{"formula": "F⁻-induced scission of the Si-Br bond of the halogen-etched Si model cluster Si(SiH3)3-Br in water", "case": "1 M etchant, 2 more waters treated explicitly, associative channel", "xc": "r2SCAN-D4/SMD//B3LYP-D4", "remark": "this method missed its lab check; no saddle was found, so a constrained structure stands in for it; in ωB97M-V/SMD it lies below a neighboring minimum, so is no barrier from that side", "ΔG of TS1 for Si-F bond formation at 25 °C with respect to the separate reactants [kJ/mol]": 24.2}
{"formula": "wet-chemical oxidation of the Ge-Ge bond in a Ge(GeH3)(OH)2-GeH3 cluster representing germanium by aqueous PAA (peracetic acid)", "case": "1 M etchant, +3 explicit H2O, multi-step oxidation", "xc": "PBE0-D3(BJ)/SMD//B3LYP-D4", "remark": "this method missed its lab check", "ΔG_TS1 referenced to the separate reactants (Ge–O bond making and H transfer, T = 25 °C) [kJ/mol]": 70.5, "relative Gibbs energy of the intermediate adduct (25 °C, separated reactants taken as zero) [kJ/mol]": 33.0, "ΔG(TS2) vs. separated reactants, 2 Ge–O bonds forming, Ge–Ge breaking, O–O breaking, T = 25 °C [kJ/mol]": 83.9}
{"formula": "the aqueous cleavage of the Mo-O bond of MoO2(OH)-OMoO2OH (a cluster model of MoO3) by H3PO4", "case": "1 further explicit water, etchant at 1 mol/L, a path on which the metal first binds the new group", "xc": "PBE0-D3(BJ)/SMD//B3LYP-D4", "remark": "this method missed its lab check; includes the metal's uptake of water; the metal may hold too few waters; forms with a further bridge, which can be much lower, were left out", "ΔG of TS1 for Mo-O bond formation at 25 °C with respect to the separate reactants [kJ/mol]": -1.9, "Gibbs free energy of the intermediate (bond intact, new non-water ligand on the metal) relative to the separated reactants at 25 °C [kJ/mol]": -7.5, "Gibbs energy of the Mo–O cleavage/H-transfer transition state TS2 at 25 °C relative to the reactants at infinite separation [kJ/mol]": 12.7, "relative Gibbs energy of the post-reaction complex (25 °C, separated reactants as zero) [kJ/mol]": 13.5}
{"formula": "the aqueous cleavage of the Si-O bond of Si(CH3)(OH)2-OSiH3 (a cluster model of a low-k organosilicate) by water (helped by acetic acid)", "case": "3 further explicit waters, etchant at 1 mol/L, associative path", "xc": "ωB97M-V/C-PCM//B3LYP-D4", "remark": "this method missed its lab check; in ωB97M-V/SMD it lies below a neighboring minimum, so is no barrier from that side", "ΔG of TS1 for Si-O bond formation at 25 °C with respect to the separate reactants [kJ/mol]": 69.0}
{"formula": "the aqueous cleavage of the Si-C bond of SiF3-CH2F (a cluster model of a low-k film, as made or after a plasma) by F⁻", "case": "3 further explicit waters, etchant at 1 mol/L, associative path", "xc": "r2SCAN-D4/SMD//B3LYP-D4", "remark": "this method missed its lab check; no saddle was found, so a constrained structure stands in for it", "ΔG of TS1 for Si-F bond formation at 25 °C with respect to the separate reactants [kJ/mol]": 27.4}
{"formula": "oxidation of the Si-H bond of SiH2(NH2)-H (H-rich nitride or polysilazane cluster model) by H2O2(aq)", "case": "1 M etchant, +3 explicit H2O, multi-step oxidation", "xc": "ωB97M-V/SMD//B3LYP-D4", "remark": "this method missed its lab check; no saddle was found, so a constrained structure stands in for it", "ΔG of TS1 for Si-O bond formation at 25 °C with respect to the separate reactants [kJ/mol]": 70.5}
{"formula": "Si–N bond cleavage by aqueous OH⁻ in the silicon nitride cluster model Si(NH2)3-NH2", "case": "1 extra explicit H2O, 1 M etchant, associative mechanism", "xc": "LC-ωPBE-D3(BJ)/SMD//B3LYP-D4", "remark": "this method missed its lab check; with so few waters the separated reactants lie too high, so the etchant seems too reactive", "ΔG of TS1 for Si-O bond formation at 25 °C with respect to the separate reactants [kJ/mol]": 70.2, "G_rel of the 1st intermediate (adduct, T = 25 °C, referenced to separated reactants) [kJ/mol]": 39.4, "ΔG(IM2) relative to isolated reactants (adduct, T = 25 °C) [kJ/mol]": 26.1, "relative free energy ΔG of the adduct INT3 at 25 °C with the separated reactants as reference [kJ/mol]": 25.1, "ΔG(separated reactants → Si-N cleavage TS3) at 25 °C [kJ/mol]": 37.9, "relative Gibbs energy of the post-reaction complex (25 °C, separated reactants as zero) [kJ/mol]": -26.4}
{"formula": "Si-Si oxidation step for Si in NH3/H2O2/H2O solution (cluster model: SiH(SiH3)F-SiH3)", "case": "3 extra waters included explicitly, relative to the preassociated etchant at 1 M, multistep oxidation path", "xc": "PBE0-D3(BJ)/SMD//B3LYP-D4", "remark": "this method missed its lab check; no saddle was found, so a constrained structure stands in for it", "ΔG_TS1 referenced to the separate reactants (Si–O bond making and H transfer, T = 25 °C) [kJ/mol]": 36.9}
{"formula": "HF-mediated Y–O bond scission in the Y2O3 model cluster Y(OH)F(H2O)-OY(OH)2(H2O) in water", "case": "extra explicit waters: 3, etchant: 1 M, path: new group binds to the metal first", "xc": "PBE0-D3(BJ)/SMD//B3LYP-D4", "remark": "this method missed its lab check; includes the metal's uptake of water; the metal may hold too few waters; forms with a further bridge, which can be much lower, were left out", "ΔG of TS1 for Y-F bond formation at 25 °C with respect to the separate reactants [kJ/mol]": -71.5, "Gibbs free energy of the intermediate (bond intact, new non-water ligand on the metal) relative to the separated reactants at 25 °C [kJ/mol]": -105.7, "ΔG_TS2 relative to the free reactants (Y-O breaking, T = 25 °C) [kJ/mol]": -81.2}
{"formula": "the aqueous cleavage of the In-P bond of In(OH)2(H2O)-PH2 (a cluster model of InP) by OH⁻", "case": "3 further explicit waters, etchant at 1 mol/L, hydrolysis", "xc": "LC-ωPBE-D3(BJ)/SMD//B3LYP-D4", "remark": "this method missed its lab check; includes the metal's uptake of water; the metal may hold too few waters", "G_rel(TS1), separated-reactant reference, In–P cleavage, 25 °C [kJ/mol]": 75.4, "relative Gibbs energy of the intermediate with respect to the separated reactants, with the bond broken and no new group other than water on the metal, at 25 °C [kJ/mol]": 60.2}
{"formula": "the aqueous cleavage of the Si-O bond of Si(CH3)2F-OSiH3 (a cluster model of a low-k organosilicate) by water", "case": "3 further explicit waters, in pure water, associative path", "xc": "PBE0-D3(BJ)/SMD//B3LYP-D4", "remark": "this method missed its lab check; no saddle was found, so a constrained structure stands in for it; in ωB97M-V/SMD it lies below a neighboring minimum, so is no barrier from that side", "ΔG of TS1 for Si-O bond formation at 25 °C with respect to the separate reactants [kJ/mol]": 88.8}
{"formula": "wet-etch cleavage of the Si-C bond of SiF3-CH2NH2 by F⁻ in water (cluster stand-in for an as-deposited or plasma-exposed low-k film)", "case": "1 M etchant, 3 more waters treated explicitly, associative channel", "xc": "r2SCAN-D4/SMD//B3LYP-D4", "remark": "this method missed its lab check; no saddle was found, so a constrained structure stands in for it", "ΔG_TS1 referenced to the separate reactants (Si–O bond making and H transfer, T = 25 °C) [kJ/mol]": 38.0}
{"formula": "aqueous etching reaction in which HF acts with HCl to split the Si–N bond of Si(NH2)F2-N(SiH3)2 (a model cluster for Si3N4)", "case": "associative route in 1 M pre-associated etchant with 3 extra explicit solvent waters", "xc": "ωB97M-V/C-PCM//B3LYP-D4", "remark": "this method missed its lab check; in ωB97M-V/SMD it lies below a neighboring minimum, so is no barrier from that side", "ΔG_TS1 referenced to the separate reactants (Si–F bond making and H transfer, T = 25 °C) [kJ/mol]": 13.8, "Gibbs energy ΔG of transition state 3 (hydrogen transfer step) with respect to infinitely separated reactants at 25 °C [kJ/mol]": -41.4}
{"formula": "H2O2-mediated cleavage of the Sn–N bond in aqueous solution (O–O bond preserved, oxidised tin nitride surface modelled as a Sn(OH)3-NHSn(OH)3 cluster)", "case": "extra explicit waters: 3, etchant: 1 M, path: new group binds to the metal first", "xc": "ωB97M-V/SMD//B3LYP-D4", "remark": "this method missed its lab check; includes the metal's uptake of water; the metal may hold too few waters; forms with a further bridge, which can be much lower, were left out", "ΔG_TS1 referenced to the separate reactants (Sn–O bond making and H transfer, T = 25 °C) [kJ/mol]": -74.1, "Gibbs free energy of the intermediate (bond intact, new non-water ligand on the metal) relative to the separated reactants at 25 °C [kJ/mol]": -93.8, "Gibbs energy of the Sn–N cleavage/H-transfer transition state TS2 at 25 °C relative to the reactants at infinite separation [kJ/mol]": -34.8, "relative Gibbs energy of the post-reaction complex (25 °C, separated reactants as zero) [kJ/mol]": -105.6}
{"formula": "aqueous cleavage of the Si-Sb bond of SiF3-SbH2 (a cluster model of antimony-doped silicon) by F⁻", "case": "1 M etchant, 3 more waters treated explicitly, associative channel", "xc": "ωB97M-V/C-PCM//B3LYP-D4", "remark": "this method missed its lab check; no saddle was found, so a constrained structure stands in for it", "ΔG of TS1 for Si-F bond formation at 25 °C with respect to the separate reactants [kJ/mol]": 43.0}
{"formula": "Zr(OH)3-OZr(OH)3 + 2 HF reaction (aqueous, Zr-O cleavage, ZrO2 cluster model)", "case": "3 additional explicit water molecules, 1 M preassociated etchant, incoming ligand binds to the metal first", "xc": "PBE0-D3(BJ)/SMD//B3LYP-D4", "remark": "this method missed its lab check; includes the metal's uptake of water; the metal may hold too few waters; forms with a further bridge, which can be much lower, were left out", "ΔG of TS1 for Zr-F bond formation at 25 °C with respect to the separate reactants [kJ/mol]": -46.6, "free energy of intermediate 2, with the bond unbroken and a new non-aqua ligand on the metal centre, relative to the isolated reactants at 25 °C [kJ/mol]": -105.7, "ΔG‡ for Zr-F bond formation via TS3 measured from the separated reactants at 25 °C [kJ/mol]": -66.5, "relative Gibbs energy of IM3 (bond unbroken, new non-aqua ligand on the metal center, separated reactants = 0, 25 °C) [kJ/mol]": -148.6}